- ZnK4Sb2 in No. 166, (11-20) surface plane, film 5.9 angstroms in thickness: DFT (r2SCAN) computed direct band gap 1.058 eV
- ScNaS2 in No. 166, (11-20) surface plane, film 5.6 angstroms in thickness: hybrid DFT (HSE06) computed direct band gap 2.450 eV
- BiAuSr in No. 186: HSEsol+SOC (remark: doubtful: the k-points may have missed a band edge, or a crossing of bands) computed direct band gap 0.418 eV
- Si3Ge2Sn in No. 119: DFT (r2SCAN) computed direct band gap 0.411 eV